Computed values

r2SCAN molecular dynamics run on clean In0.5Ga0.5As(110), recoil ejection of As from the surface, kick 25° from the outward normal at a random open azimuth to the As atom, which has 2 As-In and 1 As-Ga bonds to the surface and is outermost, 1.46 nm² cell at 0 K, one trajectory after a recoil of 7.719 eV finished: upward displacement of the As atom at 156.65 fs = 3.55 Å, upward displacement of the As atom at 197.37 fs = 4.02 Å, upward displacement of the As atom at 252.64 fs = 4.54 Å